| Compound | Symmetry | System | Functional | Remark | Result |
|---|---|---|---|---|---|
| copper | Fm-3m, #225 | pair of substitutional zinc (replacing copper) and interstitial carbon atoms, supercell of 108 sites, pair distance 2.03 Å, 4 shared host neighbours, C with 5 neighbouring Cu | r²SCAN | - | shortest C-Cu interatomic distance 1.89 Å |
| reaction chain-C6* → CCCC* + C2* on Si-terminated tetragonal WSi2(112) | - | chain-C6: a chain of bare carbon atoms | harmonic transition-state theory on optB88-vdW//rev-vdW-DF2 | the same calculation in rev-vdW-DF2 missed its lab check on barriers | base-10 logarithm of the forward reaction rate constant in s⁻¹ at 200 °C -10.0; base-10 logarithm of the forward reaction rate constant in s⁻¹ at 300 °C -5.7; base-10 logarithm of the forward reaction rate constant in s⁻¹ at 400 °C -2.7; log10 of the site-normalized backward rate constant in s⁻¹ at unit coverages, 300 °C 4.8 |
| ZrI₄ on hydroxylated α-cristobalite SiO₂(101) with 4.9 Q3 silanols per nm² | - | intact molecule, surface coverage 0.61 nm^-2 | HSE06-D3//r2SCAN+rVV10 | the same calculation in r2SCAN+rVV10 missed its lab check | adsorption energy (negative if bound) -1.30 eV |
| free-standing Hf₀.₅Zr₀.₅O₂ slab (parent phase: antipolar orthorhombic Pbca, orientation: (100), cation layers: 6) | - | orientation given for a 10.0 Å × 5.2 Å × 5.1 Å cell, alternating hafnium and zirconium planes, biaxial strain ε = -1.5%, bare surfaces | one-shot HSE06 on r2SCAN+rVV10 orbitals and geometries | not checked against measurements; the k-mesh can miss a band edge | ionisation energy I measured to the upper of the slab's two vacuum levels 8.26 eV; ionisation energy I measured to the lower of the slab's two vacuum levels 7.95 eV; electron affinity (E_vac − EC), higher-E_vac face 3.04 eV; EA (lower-vacuum-level face) 2.72 eV; computed band gap (counting any surface states) 5.22 eV |
| clean Ru(0001) vs. amorphous TiO₂ with 4.1 OH/nm² | - | initial uptake of (1,3-cyclohexadiene)(p-cymene)ruthenium with no inhibitor, precursor pressure at the surface 10 Pa | transition-state theory on rev-vdW-DF2//r2SCAN+rVV10 (no better than guessing on published processes) | this method missed its lab check on sticking probabilities; first steps on ideal surfaces, not a film's selectivity; one patch of a glass that a learned potential made; the limits are for a further step that takes 1 s or no time; this approach missed its lab check on selectivity; uptake on Ru(0001) may be too high; uptake on TiO2 may be too low | lower limit of log10 of the uptake-rate ratio Ru(0001)/TiO₂ at 150 °C 0.0; lower limit of log10 of the uptake-rate ratio Ru(0001)/TiO₂ at 250 °C 0.6; lower limit of log10 of the uptake-rate ratio Ru(0001)/TiO₂ at 350 °C 1.5; upper bound of log_10(r_Ru(0001)/r_TiO₂), r = uptake rate, at 150 °C 3.5; upper bound of log_10(r_Ru(0001)/r_TiO₂), r = uptake rate, at 250 °C 6.7; upper bound of log_10(r_Ru(0001)/r_TiO₂), r = uptake rate, at 350 °C 8.9 |
| clean GaAs (110) | - | reaction Sn (adatom) + Ga (top layer) → Sn (top layer) + Ga (adatom) (an adatom's exchange into the top layer), lateral cell area of 1.35 nm² | transition-state theory on r2SCAN+rVV10 | not checked against measurements | log₁₀ of the first-order rate constant for barrier crossing at 400 °C, in s⁻¹ 3.8; log₁₀ of the first-order rate constant for barrier crossing at 550 °C, in s⁻¹ 5.5; log₁₀ of the first-order rate constant for barrier crossing at 700 °C, in s⁻¹ 6.7 |
| low-density a-InGaZnO₄ (ρ = 5.24 g/cm³) | - | O atom (bonded to 1 Ga and 2 Zn at 1.84 to 1.93 Å), quenched structure 2, no defects | r²SCAN | such values missed their lab check; a learned potential made the glass | oxygen-17 quadrupolar coupling C_Q 4.11 MHz; EFG asymmetry parameter η 0.26 |
| single Au adatom on a free-standing pristine GaSe monolayer | - | at the transition state for crossing the sheet | r2SCAN+rVV10 | - | structural deformation energy of the sheet 1.81 eV |